Relaxed structures from a DFT study of these cases:
- solid Zr(C6H6NO)2(OiPr)2 (C6H6NO has SMILES Cc1cccc([O-])n1); molecular crystal, hypothetical packing copied from the Ti analogue
- gaseous Zr(C6H6NO)2(OiPr)2 (C6H6NO has SMILES Cc1cccc([O-])n1); hypothetical packing copied from the Ti analogue

They can include metastable forms, forms that only their symmetry keeps from distorting, and reference structures, such as a clean host or a free molecule. Many lattices were held, and may come from another functional.

The crystal (ZrC18H26N2O4), relaxed in rev-vdW-DF2 with the lattice free:
{"group": "P2_1/c", "cell": {"a": 11.709, "b": 13.399, "c": 26.664, "beta": 102.91}, "sites": [["C", "4e", 0.0263, 0.1782, 0.8229], ["C", "4e", 0.0449, 0.1652, 0.5004], ["C", "4e", 0.0471, 0.5477, 0.0719], ["C", "4e", 0.0574, 0.6092, 0.0309], ["C", "4e", 0.0733, 0.6155, 0.8345], ["C", "4e", 0.0808, 0.1978, 0.8797], ["C", "4e", 0.0833, 0.741, 0.6964], ["C", "4e", 0.0912, 0.5219, 0.8153], ["C", "4e", 0.1444, 0.6424, 0.8824], ["C", "4e", 0.1464, 0.0013, 0.6002], ["C", "4e", 0.1549, 0.0624, 0.1897], ["C", "4e", 0.1606, 0.1954, 0.1234], ["C", "4e", 0.1612, 0.5086, 0.4784], ["C", "4e", 0.1644, 0.6026, 0.5109], ["C", "4e", 0.1789, 0.0417, 0.3424], ["C", "4e", 0.1864, 0.58, 0.5683], ["C", "4e", 0.2239, 0.1492, 0.1743], ["C", "4e", 0.2472, 0.0108, 0.3897], ["C", "4e", 0.2547, 0.5114, 0.0878], ["C", "4e", 0.2569, 0.5872, 0.3436], ["C", "4e", 0.2602, 0.5759, 0.0469], ["C", "4e", 0.3099, 0.0087, 0.7255], ["C", "4e", 0.3365, 0.5045, 0.368], ["C", "4e", 0.3368, 0.5846, 0.2071], ["C", "4e", 0.3421, 0.0739, 0.4213], ["C", "4e", 0.3657, 0.2288, 0.0342], ["C", "4e", 0.4002, 0.1605, 0.8602], ["C", "4e", 0.4069, 0.6439, 0.7425], ["C", "4e", 0.4162, 0.5142, 0.4153], ["C", "4e", 0.4513, 0.6006, 0.2029], ["C", "4e", 0.4632, 0.0268, 0.2818], ["C", "4e", 0.4633, 0.2038, 0.5633], ["C", "4e", 0.4804, 0.2119, 0.6217], ["C", "4e", 0.4829, 0.1556, 0.9071], ["C", "4e", 0.4894, 0.0665, 0.9344], ["C", "4e", 0.4939, 0.5628, 0.7617], ["H", "4e", 0.0028, 0.0981, 0.818], ["H", "4e", 0.0068, 0.6671, 0.8141], ["H", "4e", 0.0183, 0.1783, 0.9034], ["H", "4e", 0.0316, 0.1807, 0.5392], ["H", "4e", 0.0353, 0.0025, 0.2788], ["H", "4e", 0.0382, 0.0379, 0.4186], ["H", "4e", 0.0558, 0.2373, 0.482], ["H", "4e", 0.0623, 0.6789, 0.1911], ["H", "4e", 0.0671, 0.0884, 0.1927], ["H", "4e", 0.0697, 0.215, 0.1244], ["H", "4e", 0.0786, 0.6412, 0.4989], ["H", "4e", 0.0935, 0.0434, 0.9855], ["H", "4e", 0.1034, 0.2225, 0.3857], ["H", "4e", 0.114, 0.535, 0.5767], ["H", "4e", 0.12, 0.7271, 0.7376], ["H", "4e", 0.1267, 0.1229, 0.5034], ["H", "4e", 0.1385, 0.0488, 0.6325], ["H", "4e", 0.1414, 0.5276, 0.4371], ["H", "4e", 0.1444, 0.0023, 0.1609], ["H", "4e", 0.1506, 0.7224, 0.6748], ["H", "4e", 0.1579, 0.1427, 0.0914], ["H", "4e", 0.1608, 0.153, 0.8927], ["H", "4e", 0.1719, 0.557, 0.3229], ["H", "4e", 0.1929, 0.65, 0.5906], ["H", "4e", 0.193, 0.1153, 0.3274], ["H", "4e", 0.1997, 0.0315, 0.2272], ["H", "4e", 0.2062, 0.2365, 0.6154], ["H", "4e", 0.2426, 0.6424, 0.372], ["H", "4e", 0.2465, 0.03, 0.9878], ["H", "4e", 0.2676, 0.6397, 0.1952], ["H", "4e", 0.269, 0.5383, 0.5812], ["H", "4e", 0.2803, 0.2472, 0.5407], ["H", "4e", 0.295, 0.6262, 0.3146], ["H", "4e", 0.3117, 0.1224, 0.171], ["H", "4e", 0.3225, 0.6287, 0.7525], ["H", "4e", 0.3266, 0.0849, 0.4603], ["H", "4e", 0.3346, 0.0238, 0.6095], ["H", "4e", 0.3473, 0.1468, 0.4031], ["H", "4e", 0.3623, 0.2311, 0.9926], ["H", "4e", 0.3734, 0.0393, 0.2856], ["H", "4e", 0.3809, 0.151, 0.0475], ["H", "4e", 0.392, 0.6504, 0.7002], ["H", "4e", 0.4007, 0.1895, 0.6343], ["H", "4e", 0.4204, 0.5843, 0.4365], ["H", "4e", 0.4284, 0.0374, 0.4265], ["H", "4e", 0.4401, 0.7166, 0.7588], ["H", "4e", 0.4423, 0.1252, 0.5515], ["H", "4e", 0.4468, 0.5603, 0.5289], ["H", "4e", 0.447, 0.6634, 0.8591], ["H", "4e", 0.461, 0.7196, 0.5792], ["H", "4e", 0.4766, 0.6703, 0.1871], ["H", "4e", 0.4986, 0.7104, 0.3659], ["N", "4e", 0.1626, 0.6216, 0.019], ["N", "4e", 0.2277, 0.5795, 0.9088], ["N", "4e", 0.33, 0.0821, 0.8419], ["N", "4e", 0.3939, 0.0792, 0.7411], ["O", "4e", 0.1094, 0.1985, 0.7928], ["O", "4e", 0.1397, 0.7282, 0.9065], ["O", "4e", 0.204, 0.038, 0.7296], ["O", "4e", 0.2411, 0.223, 0.2134], ["O", "4e", 0.2531, 0.6682, 0.5017], ["O", "4e", 0.357, 0.6004, 0.0316], ["O", "4e", 0.3814, 0.2392, 0.8288], ["O", "4e", 0.4294, 0.7288, 0.9503], ["Zr", "4e", 0.2507, 0.1781, 0.7673], ["Zr", "4e", 0.284, 0.7043, 0.9717]]}

A free molecule (18 C, 26 H, 2 N, 4 O and 1 Zr atoms), relaxed in rev-vdW-DF2:
51
pbc="F F F"
H -1.245 3.952 3.134
H 1.507 3.696 -3.325
H 1.092 3.675 3.985
H -0.845 3.538 -4.165
H 2.513 1.779 3.134
H -2.391 1.788 -3.223
H -2.439 2.589 0.183
H -3.09 3.1 1.768
H -3.012 1.365 1.319
H 2.61 2.404 -0.308
H 3.292 2.789 -1.915
H 3.096 1.088 -1.38
H 1.142 -4.545 -1.219
H 1.768 -4.638 -2.89
H 0.137 -3.973 -2.58
H 0.753 -1.766 -3.76
H 2.388 -2.401 -4.112
H 2.196 -0.863 -3.223
H -1.448 -4.389 1.442
H -2.077 -4.356 3.114
H -0.404 -3.82 2.774
H -0.866 -1.521 3.842
H -2.54 -2.024 4.223
H -2.244 -0.549 3.259
H 2.786 -2.714 -1.653
H -2.962 -2.431 1.781
O 0.993 -1.906 -1.096
O -1.119 -1.777 1.188
O 1.543 0.02 1.299
O -1.54 0.061 -1.301
C -0.617 3.135 2.777
C 0.826 2.943 -2.928
C 0.694 2.973 3.248
C -0.495 2.849 -3.394
C -1.115 2.234 1.836
C 1.262 2.058 -1.943
C 1.491 1.935 2.79
C -1.36 1.891 -2.885
N -0.344 1.221 1.399
N 0.424 1.124 -1.457
C -2.494 2.334 1.255
C 2.646 2.093 -1.365
C 1.167 -4.034 -2.193
C 1.777 -1.87 -3.366
C -1.436 -3.831 2.389
C -1.895 -1.574 3.452
C 1.751 -2.633 -2.044
C -1.924 -2.402 2.169
C 0.929 1.055 1.845
C -0.857 1.023 -1.897
Zr -0.024 -0.694 0.017

A free molecule (18 C, 26 H, 2 N, 4 O and 1 Zr atoms), relaxed in rev-vdW-DF2:
51
pbc="F F F"
H -3.864 0.448 -3.261
H -3.295 -2.206 3.204
H -2.946 -1.728 -4.086
H -3.763 0.092 4.076
H -0.801 -2.625 -3.118
H -2.404 2.042 3.243
H -3.042 1.913 -0.241
H -3.592 2.439 -1.858
H -1.929 2.796 -1.289
H -1.624 -2.887 0.249
H -1.916 -3.68 1.825
H -0.288 -3.068 1.389
H 1.876 -0.172 3.919
H 2.753 -1.691 4.263
H 1.212 -1.73 3.356
H 2.336 -2.937 1.377
H 3.897 -2.948 2.253
H 3.784 -2.218 0.624
H 4.087 2.566 -1.295
H 3.917 3.184 -2.963
H 3.693 1.441 -2.625
H 1.333 1.489 -3.659
H 1.53 3.227 -4.038
H 0.141 2.674 -3.058
H 3.837 -0.449 2.387
H 1.885 3.707 -1.599
O 2.124 -0.261 1.288
O 1.579 1.776 -1.006
O 0.537 -1.257 -1.184
O -0.433 1.688 1.405
C -2.936 0.047 -2.853
C -2.714 -1.352 2.856
C -2.415 -1.173 -3.31
C -2.971 -0.06 3.339
C -2.25 0.75 -1.863
C -1.7 -1.535 1.916
C -1.235 -1.681 -2.787
C -2.233 1.025 2.89
N -1.1 0.259 -1.364
N -0.977 -0.483 1.49
C -2.736 2.048 -1.292
C -1.369 -2.872 1.322
C 2.142 -1.161 3.516
C 3.254 -2.361 1.578
C 3.525 2.458 -2.234
C 1.21 2.511 -3.264
C 2.901 -1.014 2.2
C 2.036 2.682 -1.992
C -0.586 -0.923 -1.793
C -1.221 0.774 1.944
Zr 0.748 0.44 0.121
